Simulation summary

Calculations on NpMoC2 (space group Pnma) with r2SCAN yield a mean energy of the filled carbon 2p states measured from the Fermi level of -3.49 eV. With r2SCAN, we obtain for CaCoAs (space group P4/nmm) a heat of formation of -0.70 eV atom⁻¹. With r2SCAN, we obtain for lanthanum gold zinc silicide (La2AuZnSi2) (space group P-6m2) a total spin moment (SOC included) of 0.42 μB per formula unit. With r2SCAN, we obtain for ordered K0.25Na0.75PaO3 (space group Im-3) a K-site Vzz of 0.00 ×10²¹ V/m², a Na-site Vzz of 2.18 ×10²¹ V/m², a Na quadrupolar asymmetry parameter ηQ of 0.05, an absolute value of the nuclear quadrupole coupling constant of sodium of 5.47 MHz, a maximum sodium nuclear quadrupole resonance (NQR) frequency of 2.74 MHz and a Pa-site Vzz of 3.01 ×10²¹ V/m². With r2SCAN, we obtain for intermetallic ZrCo2GaAl4 (space group I4/mmm) (remark: metallic, and in good metals electrons carry most of the heat) a bulk-to-shear modulus ratio of 1.35, a longitudinal sound velocity of 6.87 km s⁻¹, a transverse wave speed cT of 4.19 km s⁻¹, an average sound velocity of 4.63 km s⁻¹, a characteristic Debye temperature Θ of 567 K and a κL,min of 1.4 W/m·K. Calculations on TaRh2Cu (space group P4/mmm) with r2SCAN yield a dNN(Rh–Cu) of 2.66 Å and a dNN(Ta–Rh) of 2.66 Å. With r2SCAN+rVV10, we obtain for cesium gold protactinium telluride (CsAuPaTe3) (space group Cmcm) a me*[100] of 2.9 m₀, an effective electron mass in the b direction of 27 m₀ and an effective electron mass in the c direction of 30 m₀. With r2SCAN, we obtain for intermetallic YGa4Al (space group Pmma) a σ_abs/V for a small spherical nanoparticle in water at λ = 400–700 nm of 7.0 μm²/μm³ and a σ_abs/V for a small spherical nanoparticle in water at λ = 700–1350 nm of 2.0 μm²/μm³. Calculations on rubidium sodium chromium bromide (Rb4NaCr3Br12) (space group Im-3m) with r2SCAN+U+rVV10 yield an electronic DOS at the Fermi energy of 0.077 per eV per atom. Calculations on Sn3MnBr6Cl2 (space group C2/m) with r2SCAN+U+rVV10 yield a maximum spin moment within an atomic sphere of 4.56 Bohr magnetons. With r2SCAN+rVV10, we obtain for the 189Os Mössbauer spectrum of osmium oxide tetrafluoride (OsOF4) (space group P212121) a mean isomer shift δ (vs. ¹⁸⁹Ir source) of -0.47 mm/s. With r2SCAN, we obtain for intermetallic Ba3ZnGa2 (space group Cmmm) a mean Bader charge on barium atoms of 1.08 e, a mean Bader charge on zinc atoms of -0.94 e and a mean Bader charge on gallium atoms of -1.15 e. With r2SCAN, we obtain for intermetallic Zr2Co2Ga (space group Immm) a C11 of 203 GPa, a C12 of 102 GPa, a C13 of 120 GPa, a C22 of 253 GPa, a C23 of 87.4 GPa and a C33 of 208 GPa. With r2SCAN, we obtain for Sc2Pd6B (space group P4/mmm) a plasma frequency of 3.03 eV, a Fermi velocity vF (rms) of 3.36 ×10⁵ m/s, a ρ·λ of 20.1 ×10⁻¹⁶ Ω m², a plasma frequency along the direction where it is lowest of 1.97 eV, a highest plasma frequency ωp in any direction of 3.44 eV and a ρ0λ along the best axis of 15.8 ×10⁻¹⁶ Ω m². With r2SCAN, we obtain for intermetallic Ca2Ag3Zn4Al (space group P-4m2) a mean Bader atomic volume of calcium of 14.7 Å3, a mean Bader atomic volume of silver of 25.2 Å3, a mean Bader atomic volume of zinc of 19.5 Å3 and a mean Bader atomic volume of aluminum of 15.9 Å3. With HSE06, we obtain for AgPSe3 (space group P21/c) a calculated energy gap of 0.00 eV.